First-principles data

Formula & Case & Functional & Remark & Cl 2p3/2 BE shift, initial-state part (adsorbate-free surface WF added, reference: Cl bonded to W in gas-phase WOCl$_4$) [eV] \\
\hline
CoSi$_2$(111) without adsorbates, its outer trilayer consisting of one Co plane between two Si planes & Cl atom (bonded to W) of intact adsorbed WOCl4, coverage = 0.91/nm2 & r²SCAN ΔSCF on r²SCAN+rVV10 geometries & not checked against measurements; partly dissociated, with a bond stretched by over 18%; at best metastable, as a reacted form is lower & -0.48 \\